Compound & Theory & Energy per atom referenced to the R3m structure [meV/atom] \\
\hline
rock-salt SiC & PET-MAD-S 1.6 (machine-learned potential) & 795.5 \\